Simulation summary

formula & space group & case & theory & remark & result \\
\hline
tetragonal AuNa2KO & P4/mmm & - & DFT (LDA) & - & theoretical band gap 0.5 eV \\
delta-SnAu (11-20) & P63/mmc & film thickness 8.7 Å & DFT (PBEsol) & - & vacuum work function 4.5 eV \\
3R-NbS2 & R3m & 2D sheet, 3-layer stack & rev-vdW-DF2 & - & nearest-neighbor distance averaged over all atoms 2.477 Å; height difference Δz between the highest and lowest atoms 15.24 Å; average interlayer spacing 6.050 Å \\
Ca2Sc2CP2 & P-6m2 & Ge substituting for P, 25% Ge & WC & - & density of states within about 0.4 eV of the Fermi energy 0.283 states/eV per atom \\
orthorhombic Hg8CdZnS10 & C222 & - & DFT (PBE) & - & average distance from Zn to its 4 nearest neighbors 2.384 Å \\
trigonal ZrBaS3 (11-20) & P3m1 & film thickness 8.9 Å & WC & - & conduction band minimum below the vacuum level 2.8 eV \\
rhombohedral VNb2HfC4 (11-20) & R3m & film thickness 6.3 Å & DFT (PBE) & - & γ_surf 3.0 J/m² \\
trigonal ordered Ge0.75Si0.25 & P3m1 & neutral interstitial lithium atom, 36-atom host supercell, Ge-rich regime & PET-MAD-S 1.6 (machine-learned potential) & - & formation enthalpy -0.2 eV \\
ordered Ga0.5Al0.5N & - & (110) slab, ≈8-Å-thick layer, film plane {100} in the underlying cubic frame, outermost Al exchanged for Y & DFT (LDA) & doubtful & vacuum work function 2.1 eV \\
rhombohedral Sc2SeTe2 & R-3m & 2D sheet, 3-layer stack & PBE+D3(BJ) & - & vacuum work function 5.1 eV \\
monoclinic Pb3S2Se & C2/m & - & PET-MAD-S 1.6 (machine-learned potential) & - & G_H 25.62 GPa; polycrystalline Young's modulus (Hill) 66.22 GPa; ν_H 0.292 \\
HfSnSe3Te & Cm & sheet, 1 layer & PBE+D3(BJ) & - & ΔE_f -0.6 eV atom⁻¹ \\